{"compound": "ScVFe", "space_group": "Imma", "method": "r2SCAN", "scandium 3d density of states at the Fermi energy per eV per scandium atom": 0.40, "vanadium 3d density of states at the Fermi energy per eV per vanadium atom": 0.54, "iron 3d density of states at the Fermi energy per eV per iron atom": 0.36}
{"compound": "hexagonal Al5La3Ni", "space_group": "P-62m", "method": "r2SCAN", "lanthanum 5d density of states at the Fermi energy per eV per lanthanum atom": 0.68, "lanthanum 4f density of states at the Fermi energy per eV per lanthanum atom": 0.058, "nickel 3d density of states at the Fermi energy per eV per nickel atom": 0.29, "aluminum 3p density of states at the Fermi energy per eV per aluminum atom": 0.37}